{"formula": "β-Ga₂O₃ (C2/m) with substitutional H_O at a concentration of 3.2×10²¹ cm⁻³ (5.56% of O sites)", "case": "periodically repeated neutral dopants, site with 3 Ga neighbors (1 tetrahedrally coordinated), r2SCAN lattice constants of the pristine host, site symmetry m, no SOC", "xc": "LAK on r²SCAN geometries", "remark": "not checked against measurements; another form is close in energy, and other methods may prefer it; its carriers are neither clearly free nor bound", "valence-band shift ΔEv relative to the undoped crystal, aligned at the host cores [eV]": -0.097, "spectral weight retained by the valence band edge [%]": 82, "projection of the VBM state onto H [%]": 0.1, "conduction-band shift ΔEc relative to the undoped crystal, aligned at the host cores [eV]": 0.408, "CBM spectral weight [%]": 90, "hydrogen character of the conduction band edge [%]": 3.0}
{"formula": "gaseous P(OMe)3", "xc": "PBE0-D3(BJ)", "shortest center-to-ligand P-O distance [Å]": 1.608, "longest center-to-ligand P-O distance [Å]": 1.643, "IAO partial charge of the central P atom [e]": 1.25, "q(P) of the central atom from Bader analysis [e]": 2.30}
{"formula": "single Ga atom on freestanding monolayer h-BN with a tetravacancy (one B and its three nearest neighbours missing)", "xc": "RPBE on r²SCAN+rVV10 geometries", "remark": "the same calculation in r2SCAN+rVV10 missed its lab check", "binding strength at the deepest site, measured from the isolated atom (positive if bound) [eV]": 0.74, "ΔE at the most stable site, relative to an adatom on the defect-free sheet [eV]": -0.81}
{"formula": "amorphous Al₂O₃ surface with an OH density of 7.2 nm⁻²", "case": "reaction O-H* + MoCl5 → O-MoCl4* + HCl at a full inhibitor layer of hexafluoroacetylacetone (enol) (bound by Hhfac + OH* → C5HO2F6* + H2O; 2.7 per nm²), 1.11 nm² surface unit cell, gas-phase pressure of 10 Pa", "xc": "transition-state theory on r²SCAN+rVV10", "remark": "not checked against measurements; one patch of a glass that a learned potential made; the slab has a lower form; with estimated vibrations", "log10 of the site-normalised net rate (s⁻¹) at 250 °C, parallel reactions not considered": -18.6, "log10 of the site-normalised net rate (s⁻¹) at 400 °C, parallel reactions not considered": -15.0, "log10 of the site-normalised net rate (s⁻¹) at 550 °C, parallel reactions not considered": -12.7}
{"formula": "MoOF adsorbed on the Mo (110) facet", "xc": "rev-vdW-DF2", "remark": "this method missed its lab check on binding energies", "harmonic Gibbs free energy of adsorption at 10 Pa and 200 °C [eV]": -4.17, "harmonic Gibbs free energy of adsorption at 10 Pa and 300 °C [eV]": -3.89, "harmonic Gibbs free energy of adsorption at 10 Pa and 400 °C [eV]": -3.61}
{"formula": "otherwise H-covered Si(110)", "case": "band of the Si-H stretch of SiH bonded to three Si (3 modes per cell) at the reacting site before the step SiH2Cl* → SiH* + HCl(g) (at two bonded surface atoms (Si-SiH2Cl and Si-H)), 1.3 nm² cell", "xc": "GGA-PBEsol", "remark": "not checked against measurements; rough, from few k-points", "absolute IR intensity A per cell (E ∥ surface, both directions summed) [km/mol]": 270}
{"formula": "GaH⁻ formation by electron attachment to gas-phase GaHF with loss of a neutral fluorine atom", "xc": "r²SCAN-D4//ωB97X-D3(BJ)", "remark": "not checked against measurements", "0 K thermochemical limit for the reaction [eV]": 3.96}
{"formula": "SiGe (space group F-43m) doped with 2.2×10²⁰ cm⁻³ C occupying 0.926% of the Ge sublattice", "case": "periodically doped ordered alloy, neutral impurities, r2SCAN cell parameters from before doping, excluding SOC", "xc": "r²SCAN", "remark": "not checked against measurements", "conduction-band velocity normalised to the undoped value, after correction for supercell folding, at the energy to which one electron per dopant would fill the band": 0.98, "spectral weight of the unfolded conduction band at the level corresponding to one electron per dopant [%]": 95, "relative C weight in conduction-band states at the one-electron-per-dopant filling level [%]": 0.5, "pre-doping CB weight on the replaced atom at EF for 1 e⁻ per dopant [%]": 0.5}
{"formula": "adsorbed C₂H₄ on Si-terminated NiSi₂(111)", "xc": "detailed balance with unit sticking on r²SCAN+rVV10//rev-vdW-DF2", "remark": "the same calculation in rev-vdW-DF2 missed its lab check on binding energies", "log10(kd/s⁻¹) for desorption at 200 °C": 3.6, "log10(kd/s⁻¹) for desorption at 300 °C": 5.9, "log10(kd/s⁻¹) for desorption at 400 °C": 7.4}
{"formula": "fcc-Cu(111)/C11b-WSi₂(110) interface", "case": "bottom-up layer order, 3:1 surface-cell ratio, up to 1.9% applied strain, close-packed rows parallel", "xc": "r²SCAN", "remark": "an idealized interface", "interface interlayer spacing, Cu below, WSi₂ above [Å]": 2.14, "closest Cu–Si contact across the lower Cu/upper WSi₂ interface [Å]": 2.54, "closest Cu–W contact across the lower Cu/upper WSi₂ interface [Å]": 2.69}
{"formula": "m-HfO₂ (010) slab in vacuum (P21/c, 7 cation layers)", "case": "clean slab", "xc": "r²SCAN+rVV10", "remark": "the same calculation in HSE06 missed its lab check; the k-mesh can miss a band edge", "ionization energy from the bulk VBM averaged over both surfaces [eV]": 8.27}
{"formula": "the gas-phase ion-pair formation e⁻ + PCl → P⁺ + Cl⁻ + e⁻", "xc": "B2GP-PLYP-D3(BJ)//ωB97X-D3(BJ)", "remark": "not checked against measurements", "0 K thermochemical limit for the reaction [eV]": 10.11}
{"formula": "A-type La₂O₃", "case": "F_O, charge state +1, at the O site with 6 La neighbors at 2.73 Å", "xc": "r²SCAN", "remark": "such values missed their lab check", "initial-state chemical shift of the O 1s binding energy with respect to the defect-free host, averaged over 6 atoms located 3.1 Å from the center of the defect [eV]": 0.15, "initial-state chemical shift of the O 1s binding energy with respect to the defect-free host, averaged over 3 atoms located 3.9 Å from the center of the defect [eV]": 0.12, "initial-state chemical shift of the O 1s binding energy with respect to the defect-free host, averaged over 6 atoms located 5.1 Å from the center of the defect [eV]": 0.18}
{"formula": "oxidative attack by aqueous H₂O₂ on the Ge–H bond of the Ge model cluster GeH(GeH₃)₂-H", "case": "no further explicit waters, etchant at 1 mol/L, one-step oxidation", "xc": "LC-ωPBE-D3(BJ)/SMD//B3LYP-D4", "remark": "this method missed its lab check; the change with temperature is unreliable; a closed shell was kept, though an open one is lower; B3LYP-D4 and ωB97M-V disagree, so the saddle may be misplaced; ωB97M-V's barriers for Ge and SiGe are far above those from measured etch rates", "per-bond log10 TST rate (rate in s⁻¹) for 1 M etchant at T = 80 °C": -15.7}
{"formula": "parallel-plate capacitor of wurtzite-type Al₀.₆₇Sc₀.₃₃N(0001) with both Rh(110) plates grounded", "case": "8-cation-layer monodomain film, zigzag-chain ordering of the minority cation, abrupt interfaces, face-centered cubic rhodium strained to match", "xc": "RPBE on r²SCAN+rVV10 geometries", "remark": "the same calculation in r2SCAN+rVV10 missed its lab check; the electrode is strained by up to 5.0%; includes any change in the interface's bonding", "change in electron barrier height on polarisation reversal (pointing away from the electrode minus towards it) [eV]": 0.86}
{"formula": "SiMe3(NH2) adsorbed on α-cristobalite SiO2(101) with 4.9 single silanols per nm²", "case": "coverage 0.61 per nm², intact", "xc": "r²SCAN+rVV10", "distortion energy of the surface on adsorption [eV]": 0.32, "molecular deformation energy on adsorption [eV]": 0.05, "interaction energy of the strained adsorbate and surface in the distortion/interaction analysis [eV]": -1.26, "adsorption energy contribution from nonlocal vdW correlation [eV]": -0.26}
{"formula": "amorphous Ta₂O₅ surface with an OH density of 4.7 nm⁻²", "case": "reaction O-H* + Hf(NMe2)4 → O-Hf(NMe2)3* + HNMe2 (Hf(NMe2)4 = tetrakis(dimethylamido)hafnium) at a full inhibitor layer of acetic acid (bound by AcOH + OH* → C2H3O2* + H2O; 3.9 per nm²), less one molecule per cell,, slab cell with a surface area of 1.27 nm²", "xc": "HSE06-D3(BJ)//r²SCAN+rVV10", "remark": "not checked against measurements; one patch of a glass that a learned potential made; the separated products may be too high; the slab has a lower form", "net reaction energy with reactants and products at infinite separation [eV]": -1.81}
{"formula": "Ti(HCl)(NH)Cl₂ adsorbate on the N/Ti-terminated TiN(100) facet", "xc": "rev-vdW-DF2", "remark": "this method missed its lab check; some starts fell apart, so it may be short-lived", "formation energy ΔEf with respect to solid titanium and gaseous HCl, NH₃ and H₂ [eV]": -5.57}
{"formula": "hexagonal Ti", "sg": "P6₃/mmc, #194", "case": "B atoms randomly occupying interstitial sites, 3.1 defects per 100 lattice sites", "xc": "GGA-PBEsol", "density of states at the Fermi level [states/(eV atom)]": 0.93}
{"formula": "elementary step SiBrCl₂* + * → SiBrCl* + Cl* on tetragonal MoSi₂(112) with Si termination", "xc": "optB88-vdW//rev-vdW-DF2", "remark": "not checked against measurements", "energy of reaction with all species adsorbed separately [eV]": -0.28}
{"formula": "CCN(ads) → CN(ads) + C(ads) on Rh(111)", "xc": "rev-vdW-DF2", "C–C separation in the transition state of the bond undergoing scission [Å]": 1.84, "rigid-slab imaginary frequency at the first-order saddle point, given as a positive number [cm^-1]": 460, "net QTAIM charge on the adsorbate in the transition state [e]": -0.73, "ZPE correction to Ea,fwd [eV]": -0.08}
{"formula": "the gas-phase reaction RuCp2 + C6H5OH → Ru(OC6H5)Cp + CpH", "case": "second reactant: a molecular model of a phenolic hydroxyl; surface modeled: an oxidised carbon mask, or a resist", "xc": "PBE0-D3(BJ)//ωB97X-D3(BJ)", "remark": "not checked against measurements; the new group bends back onto the metal, which a surface may not allow", "heat of reaction ΔH at 298 K [kJ mol⁻¹]": 230.2}
{"formula": "the aqueous cleavage of the Si-N bond of Si(OPO(OH)2)(OH)2-NHSiH3 (a cluster model of nitride in phosphoric acid) by water", "case": "3 further explicit waters, in pure water, associative path", "xc": "r²SCAN-D4/SMD//B3LYP-D4", "remark": "this method missed its lab check; in ωB97M-V/SMD it lies below a neighboring minimum, so is no barrier from that side", "free energy of the hydrogen-transfer transition state TS2 with respect to the isolated reactants at 25 °C [kJ mol⁻¹]": -15.5}
{"formula": "amorphous In₂O₃", "case": "O atom (neighbours In at 2.07 Å (which has 4 O), In at 2.11 Å (5 O), In at 2.17 Å (6 O); 2.59 Å from the defect) at an O vacancy holding one H (charge +1; as H on metal; the missing O was bonded to 3 In; nearest metals In at 1.9 Å, In at 2.3 Å, In at 2.4 Å, In at 3.4 Å and In at 4.0 Å)", "xc": "LAK on r²SCAN geometries", "remark": "such values missed their lab check; a learned potential made the glass", "oxygen-17 quadrupolar coupling C_Q [MHz]": 5.62, "EFG asymmetry parameter η": 0.54}